{"formula": "bare MgO(100)", "case": "surface Mg atom (bonded to 5 O, and to F of the adsorbate; 0.2 Å above the adsorbate-free surface's top heavy atom) beside reacted HF (split into F (on Mg) and H (on O)), coverage 0.71 per nm²", "xc": "HSE06 ΔSCF on r2SCAN+rVV10 geometries", "remark": "its lab check passed, but had no case like this; its calibration, in a metal, may not carry over; other products may be lower", "core-level Mg 2p3/2 binding energy (from the vacuum level of the adsorbate-free surface, calibrated to one measured line) [eV]": 53.81}